aqueous conversion of [Fe(C6H6O7)(H2O)4]⁺ (octahedral, sextet, ligand bound by 1 alcohol O and 1 carboxyl O, protonated at carboxyl O ×2) to [Fe(C6H7O7)(OH)(H2O)4]⁺ (octahedral, sextet, ligand bound by 1 carboxyl O, protonated at alcohol O and carboxyl O ×2), balanced by liquid water; ligand, in any protonation state: citrate
functional: ωB97M-V/SMD//B3LYP-D4 with 12 explicit outer waters and a learned potential's vibrations
remark: not checked against measurements; unsure by about 10 kJ/mol
ΔG° at 25 °C: 17.0 kJ/mol

amorphous InGaZnO4 of low density (5.24 g/cm³), In atom (bonded to 5 O; to 6 O without the defect; 3.37 Å from the defect) at an O vacancy holding one H (charge -1; as H on metal; the missing O was bonded to 2 In and 1 Ga; nearest metals In at 1.6 Å, In at 2.0 Å, In at 2.9 Å, In at 3.5 Å and Ga at 3.5 Å)
functional: r2SCAN
remark: such values missed their lab check, which had only other elements; a learned potential made the glass; metals trap two of the electrons, and in HSE06 such forms are almost never as stable as charge +1
¹¹⁵In nuclear quadrupole coupling constant (C_Q): 282 MHz
asymmetry η_Q of the quadrupole coupling tensor: 0.69

Si(110), with one H on each top Si atom, etch step (*Si)(*SiH)2Si(OH) + H2O(g) + H2O(g) → (*SiH)2Si(OH)2 + *SiH + H2O(g) (H2O breaking the Si-Si back bond, with a second H2O as the proton's relay), 1.25 nm² cell
functional: rev-vdW-DF2//r2SCAN+rVV10
remark: not checked against measurements
coadsorption energy E_coads of both reactant molecules (negative = bound): -0.78 eV
relative energy of the separated products (separated reactants = 0): -0.44 eV
reaction energy from separated reactants to adsorbed products: -0.89 eV
energy required to desorb the volatile reaction product: 0.44 eV

adsorbate-free (0001) surface of alpha-phase Al₂O₃, etch step *OH + *OH → *O + H2O(g) (H2O forming from OH and a neighbouring OH; once the site has reacted with 2 HBr), 1.37 nm² cell
functional: transition-state theory on rev-vdW-DF2//r2SCAN+rVV10
remark: not checked against measurements; the initial surface may have a lower form; the products lie above the transition state
log₁₀[k(25 °C)/s⁻¹] for the barrier-crossing step: -9.9
log₁₀[k(250 °C)/s⁻¹] for the barrier-crossing step: 0.2
log₁₀[k(600 °C)/s⁻¹] for the barrier-crossing step: 5.6

outward diffusion of C at the Mo(110) surface, 1.8 C atoms/nm², from its most stable site 2.15 to 4.3 Å deep to that up to 2.15 Å deep
functional: BEEF-vdW + harmonic transition-state theory on rescaled rev-vdW-DF2 geometries and vibrations
log10 of the rate coefficient in 1/s at 200 °C: -2.5
log10 of the rate coefficient in 1/s at 300 °C: 0.3
log10 of the rate coefficient in 1/s at 400 °C: 2.2

isolated system of one neutral argon atom and one neutral bromine atom, lowest electronic state found, classical scattering by the repulsive part of the potential, by centre-of-mass energy
functional: scalar-relativistic MP2
remark: not checked against measurements
σ_m at 100 eV: 4.09 Å²
σ_m at 300 eV: 2.39 Å²
σ_m at 1000 eV: 1.14 Å²

gas-phase dissociative ionization e⁻ + MoMeCl → MoCl⁺ + CH3 + 2 e⁻
functional: ωB97M-V//ωB97X-D3(BJ)
remark: not checked against measurements
thermodynamic threshold energy at 0 K: 10.32 eV

an O vacancy in a stack of amorphous SiO2 between Pt(111) electrodes, 8.5 Å from the electrode's outer plane at interface 1, in the amorphous SiO2, at a site bonded to 2 Si, 9.9×10¹³ per cm²
functional: LAK
remark: one site in one model; includes a wider rearrangement of the stack; run without spin; not checked against measurements
E_f at the electrode's E_F (O₂ molecule reference): 5.10 eV
reaction energy for O scavenging from this site by the electrode, interstitial incorporation in its interior (negative = exothermic): 5.64 eV
ΔE_seg of O from this site to the nearer interface (negative = favourable): 3.51 eV

W (110), bare, reaction MoF6 → MoF5* + F* at a full inhibitor layer of 3-hexyne (bound by hexyne → C6H9* + ½ H2; 3.4 per nm²), less one molecule per cell,, 1.48 nm² cell
functional: optB88-vdW//r2SCAN+rVV10
remark: not checked against measurements
adsorbed-product state energy with respect to the isolated reactants: -4.12 eV

(110) face of IrAl in the CsCl structure beneath a thin ruthenium layer quenched from the melt, layer of 32 atoms per nm², mean of 2 samples, 101 Å² surface cell
functional: r2SCAN
remark: a learned potential made the layer
average interfacial Al-Ru bond length (added atoms to substrate): 2.77 Å
average interfacial Ir-Ru bond length (added atoms to substrate): 2.90 Å

Ru (0001), bare, methoxo(methyl)bis(methylcyclopentadienyl)hafnium adsorbed on a full inhibitor layer of butanal (bound by butanal → C4H7O* + ½ H2; 3.8 per nm²), less one molecule per cell,, 1.57 nm² cell, gas at 10 Pa
functional: transition-state theory on optB88-vdW//r2SCAN+rVV10
remark: not checked against measurements; with estimated vibrations
log10(θ) at adsorption-desorption equilibrium for the intact molecule, 250 °C, reactions ignored: -3.5

CH₂OH(ads) → CH₂(ads) + OH(ads) on Si-terminated t-MoSi₂(112)
functional: rev-vdW-DF2
remark: not checked against measurements
energy of reaction with all species adsorbed separately: -1.39 eV

(001)-oriented SrRuO₃/P4mm-BaTiO₃/SrRuO₃ heterostructure with RuO₂-terminated electrodes under short-circuit boundary conditions, 17 cation planes thick, ending in BaO, at -2% biaxial strain, cubic perovskite SrRuO3 strained to fit the film, abrupt single-domain model
functional: TASK on r2SCAN+rVV10 geometries
remark: the same calculation in r2SCAN+rVV10 missed its lab check; sensitive to spin; carriers spilled into the film in r2SCAN+rVV10, so barriers and fields reflect a pinned band edge, not the interface; includes any change in the interface's bonding
n-type SBH difference between polarization states (away from minus toward the electrode): 1.45 eV

Ru_6 on α-cristobalite SiO₂(101) with 4.9 F/nm², lowest form found, unreacted with the surface
functional: r2SCAN+rVV10
remark: this method missed its lab check; rests on an intact structure that is metastable against reacting with the surface; the program warned about an electronic state
detachment energy of one atom to an isolated adatom: 4.01 eV

non-crystalline In–Ga–Zn oxide with [In]:[Ga]:[Zn] = 2:1:1, O atom (bonded to 3 In; 3.77 Å from the defect) at interstitial H (charge +1; as a hydroxyl; nearest metals Zn at 2.2 Å, Ga at 2.4 Å, Zn at 2.4 Å, In at 2.6 Å and In at 2.8 Å)
functional: r2SCAN
remark: such values missed their lab check; a learned potential made the glass
electric quadrupole coupling constant C_Q of the O-17 nucleus: 4.29 MHz
asymmetry η_Q of the quadrupole coupling tensor: 0.28

H₂O* → OH* + H* on the Si-terminated CoSi₂(111) surface
functional: r2SCAN+rVV10//rev-vdW-DF2
remark: the same calculation in rev-vdW-DF2 missed its lab check
activation energy from the adsorbed reactant: 0.38 eV
E_a,app (from the gas-phase reactant): -0.08 eV